DFT results

1. initially bare W(100), after adsorbing 1.3 F per nm², removal of one surface atom as WF(g), 0.80 nm² cell: r2SCAN+rVV10 (remark: not checked against measurements; an upper bound; r2SCAN+rVV10's magnetism here may be an artefact) removal energy of the most easily removed site found, with surface species providing any ligands 8.97 eV
2. GaAs(110) slab with 4.4 HCl per nm² adsorbed on its originally bare surface, removal of one surface atom as AsCl3(g), 1.35 nm² surface cell: rev-vdW-DF2//r2SCAN+rVV10 (remark: not checked against measurements; an upper bound) removal energy of the most easily removed site found, with surface species providing any ligands 4.82 eV
3. Ge(111), with one H on each top Ge atom, after adsorbing 3.2 H per nm², removal of one surface atom as GeH2(g), 1.25 nm² cell: RPBE//r2SCAN+rVV10 (remark: not checked against measurements; a rebuilt layer, which a real surface needn't reach; an upper bound) removal energy of the most easily removed site found, with surface species providing any ligands 1.86 eV
4. S adsorbed on clean Si(100)-p(2×2) with tilted dimers, 1.7 atoms/nm², removal of one surface atom as SiS(g), 1.18 nm² surface cell: HSE06//r2SCAN+rVV10 (remark: not checked against measurements; an upper bound) removal energy of the most easily removed site found, with surface species providing any ligands 4.59 eV